Computed values

formula & symmetry & method & remark & E$_{f}$ [eV atom⁻¹] \\
\hline
V$_{2}$Zr$_{3}$C$_{3}$N$_{2}$ & I4/mmm, #139 & r²SCAN+SOC & doubtful: it includes the strain energy of another functional's geometry & -1.12 \\
Pd2B & I4/mcm & PET-MAD-S 1.6 (machine-learned potential) & - & -0.11 \\